{"formula": "reactant complex of the gas-phase reaction MoO2Br2 + Si(OH)(NH2)3 → MoO2(OSi(NH2)3)Br + HBr", "case": "singlet; second reactant: a molecular model of a silanol on nitride; surface modeled: silicon nitride", "xc": "ωB97M-V//ωB97X-D3(BJ)", "remark": "not checked against measurements", "enthalpy change from the free reactants at 298 K [kJ/mol]": -89.8}
{"formula": "the product complex of the gas-phase ligand exchange TiCl4 + AlH3 → TiHCl3 + AlH2Cl", "case": "singlet", "xc": "r2SCAN-D4//ωB97X-D3(BJ)", "remark": "not checked against measurements", "enthalpy change from the free reactants at 298 K [kJ/mol]": -81.5}
{"formula": "product-side complex on the gas-phase ligand-exchange pathway from MoCl5 + AlH3 to MoHCl4 + AlH2Cl", "case": "calculated as a doublet", "xc": "r2SCAN-D4//ωB97X-D3(BJ) (ωB97X-V for some structures)", "remark": "not checked against measurements", "enthalpy change from the free reactants at 298 K [kJ/mol]": -245.8}
{"formula": "IrF5···HF product complex formed by gas-phase abstraction from IrF6 by atomic hydrogen", "case": "triplet electronic state", "xc": "PW6B95-D3(BJ)//ωB97X-D3(BJ)", "remark": "not checked against measurements; strong spin-orbit coupling is left out", "enthalpy change from the free reactants at 298 K [kJ/mol]": -330.4}
{"formula": "the reactant complex of the gas-phase ligand exchange MoF6 + SiH3N(CH3)2 → Mo(N(CH3)2)F5 + SiH3F", "case": "singlet", "xc": "ωB97M-V//ωB97X-D3(BJ)", "remark": "not checked against measurements", "enthalpy change from the free reactants at 298 K [kJ/mol]": -40.0}
{"formula": "the product complex of the gas-phase silylation Mo((CH3)3CN)2(N(CH3)2)2 + SiH4 → Mo((CH3)3CN)2(N(CH3)2)(SiH3) + HN(CH3)2", "case": "singlet", "xc": "r2SCAN-D4//ωB97X-D3(BJ)", "remark": "not checked against measurements", "enthalpy change from the free reactants at 298 K [kJ/mol]": 2.5}
{"formula": "reactant-complex minimum on the gas-phase potential energy surface for the protolysis AlCl3 + CH3CH(CH3)OH → Al(CH3CH(CH3)O)Cl2 + HCl", "case": "singlet state", "xc": "PBE0-D3(BJ)//ωB97X-D3(BJ)", "remark": "not checked against measurements", "enthalpy change from the free reactants at 298 K [kJ/mol]": -141.7}
{"formula": "entrance-channel complex of the gas-phase AlH(CH3)2 + N2H4 → AlH(NH2NH)(CH3) + CH4 protolysis", "case": "singlet state", "xc": "ωB97M-V//ωB97X-D3(BJ)", "remark": "not checked against measurements", "enthalpy change from the free reactants at 298 K [kJ/mol]": -109.3}
{"formula": "the reactant complex of the gas-phase ligand exchange SnCl2 + Zn(C2H5)2 → Sn(C2H5)Cl + Zn(C2H5)Cl", "case": "singlet", "xc": "PW6B95-D3(BJ)//ωB97X-D3(BJ)", "remark": "not checked against measurements", "enthalpy change from the free reactants at 298 K [kJ/mol]": -40.3}
{"formula": "reactant complex of the gas-phase reaction HfCp2Cl2 + cyclo[OSiH2OSiH2OSiH2] → Hf(OSiH2OSiH2OSiH2Cl)Cp2Cl", "case": "singlet; second reactant: a molecular model of a siloxane ring of three Si; surface modeled: silica", "xc": "r2SCAN-D4//ωB97X-D3(BJ)", "remark": "not checked against measurements", "enthalpy change from the free reactants at 298 K [kJ/mol]": -21.4}
{"formula": "HfI4···SiF(OSiH3)3 reactant complex on the gas-phase pathway to HfFI3 + SiI(OSiH3)3", "case": "singlet; second reactant: a molecular model of a fluoride; surface modeled: silica", "xc": "PW6B95-D3(BJ)//ωB97X-D3(BJ)", "remark": "not checked against measurements", "enthalpy change from the free reactants at 298 K [kJ/mol]": -54.4}
{"formula": "an intermediate of the gas-phase ligand exchange AlH(CH3)2 + BH3 → AlH2(CH3) + BH2CH3", "case": "singlet, with both the old and the new bonds", "xc": "PBE0-D3(BJ)//ωB97X-D3(BJ)", "remark": "not checked against measurements", "enthalpy change from the free reactants at 298 K [kJ/mol]": -150.6}